- single Ru atom adsorbed at the B step edge (triangular microfacet) of Ir(111): transition-state theory on RPBE with r2SCAN+rVV10's prefactor (remark: the same calculation in r2SCAN+rVV10 missed its lab check on barriers; functionals disagree on its spin) hopping rate per path along the step edge, at its foot, at 25 °C 8.7 s⁻¹, hopping rate per path along the step edge, at its foot, at 100 °C 1700 s⁻¹, hopping rate per path along the step edge, at its foot, at 250 °C 680000 s⁻¹, hopping rate per path along the step edge, at its foot, at 400 °C 1.9e+07 s⁻¹
- isolated Cu adatom at an Mn-alloyed close-packed step edge on Cu(100) (Mn in alternate edge sites): transition-state theory on PBEsol (remark: the same calculation in r2SCAN+rVV10 missed its lab check on barriers; the added element's arrangement is assumed) hopping rate per path along the step edge, at its foot, at 25 °C 420000 s⁻¹, hopping rate per path along the step edge, at its foot, at 100 °C 1e+07 s⁻¹, hopping rate per path along the step edge, at its foot, at 250 °C 4.1e+08 s⁻¹, hopping rate per path along the step edge, at its foot, at 400 °C 3.1e+09 s⁻¹
- one adsorbed Rh atom at an A-type step (square microfacet) of Rh(111) with an alternating Rh–Al step edge: transition-state theory on RPBE with PBEsol's prefactor (remark: the same calculation in r2SCAN+rVV10 missed its lab check on barriers; the added element's arrangement is assumed) hopping rate per path along the step edge, at its foot, at 25 °C 0.30 s⁻¹, hopping rate per path along the step edge, at its foot, at 100 °C 140 s⁻¹, hopping rate per path along the step edge, at its foot, at 250 °C 150000 s⁻¹, hopping rate per path along the step edge, at its foot, at 400 °C 6.9e+06 s⁻¹
- single Ru adatom at a B step (with a triangular microfacet) of Ru(0001), with Cu in every third edge site: transition-state theory on PBEsol (remark: the same calculation in r2SCAN+rVV10 missed its lab check on barriers; functionals disagree on its spin; the added element's arrangement is assumed) hopping rate per path along the step edge, at its foot, at 25 °C 0.00012 s⁻¹, hopping rate per path along the step edge, at its foot, at 100 °C 0.21 s⁻¹, hopping rate per path along the step edge, at its foot, at 250 °C 1000 s⁻¹, hopping rate per path along the step edge, at its foot, at 400 °C 110000 s⁻¹